Q: What does HISS give for a Si dangling bond (backed by three Si, a centre of the Pb family) near the interface of SiO2 on (001)-oriented Si (0.9 Å into the Si from interface 1, total charge 0, reaction: Si-Cl + H2O → Si-OH + HCl) (remark: one path at one site in one model; more than one step, with one saddle converged; not checked against measurements)?
A: The ETS − [E(neutral passivated site) + E(H2O, gas)] is 1.60 eV.